Computed values

[r2SCAN+rVV10] 1,4-di-tert-butyl-1,4-diazabutadiene adsorbed on α-cristobalite SiO2(101) with 4.9 single silanols per nm², molecularly adsorbed at 0.61 per nm²: substrate deformation energy E_def,sub = 0.27 eV, distortion energy of the adsorbate, E_dist,ads = 0.05 eV, interaction energy of adsorbate and substrate frozen in their adsorbed geometries = -1.43 eV, nonlocal vdW term of the adsorption energy = -0.49 eV
[HSE06 hybrid DFT] C_O with added F near the a-Al₂O₃/a-InGaZnO₄ interface, a-InGaZnO₄ side of interface 1, d = 2.8 Å (remark: one site in one model; includes a wider rearrangement of the stack; an unsure charge correction; not checked against measurements): Eb (positive if bound) vs. interstitial F 6.3 Å into amorphous InGaZnO₄, EF at the valence band maximum of amorphous InGaZnO₄ = -0.01 eV, fluorine binding energy with respect to interstitial F 6.3 Å into amorphous InGaZnO₄ (positive = bound), Fermi level in the middle of the amorphous InGaZnO₄ band gap = 1.43 eV, fluorine binding energy with respect to interstitial F 6.3 Å into amorphous InGaZnO₄ (positive = bound), Fermi level at the conduction-band minimum of amorphous InGaZnO₄ = 1.56 eV
[CCSD(T)//ωB97X-D3(BJ)] gas-phase dissociative ionization e⁻ + ZnMe(OEt) → ZnMe + OEt⁺ (rearranged) + 2 e⁻ (remark: not checked against measurements): thermochemical threshold Eth(0 K) = 10.24 eV
[PBE0-D3(BJ)/SMD//B3LYP-D4 with no outer waters] the aqueous equilibrium [GeF4(H2O)2] + F⁻ ⇌ [GeF5(H2O)]⁻ + H2O (remark: the same calculation in ωB97M-V/SMD missed its lab check; the method's mean absolute error on like measurements is 8.8 log units): log K for binding at 25 °C = 21.0